DFT results

optB88-vdW//r2SCAN+rVV10 predicts that Hf(NO3)4 adsorbed on a full inhibitor layer of aniline (bound by aniline → C6H6N* + ½ H2; 2.0 per nm²), less one molecule per cell, on bare W(110) surface (A = 1.48 nm² per cell) (remark: not checked against measurements; the adsorbed precursor is ionized, so this holds only at about one per cell) has an energy of molecular adsorption, with negative values meaning bound of -1.03 eV.
r2SCAN+rVV10 gives wurtzite AlN with Zn on 4.17% of the cation sites and O on 4.17% of the anion sites (stress-free, one quasi-random Al46Zn2N46O2 cell, single domain) an electronic (clamped-ion) part of the piezoelectric coefficient e33 of -0.44 C m⁻², a piezoelectric tensor component e33, internal-displacement contribution of 1.93 C m⁻² and a clamped-ion elastic constant C33 of 468 GPa.
r2SCAN+rVV10 predicts that Si(110):H, one H on each top Si atom, after substituting Br for 0.8 H per nm² (surface area of 1.25 nm² per cell) has a number of back bonds broken in the simulation cell of 0.0.
DD-r2SCAN predicts that C_{i} in monoclinic HfO2 (total spin moment of 1 μB in the +1 charge state and 0 μB in the 0 charge state) (remark: such values missed their lab check) has a vertical optical emission energy, conduction band to defect, charge +1 before capture of 0.78 eV and a vertical photoionisation energy for electron release from charge state 0 of 3.95 eV.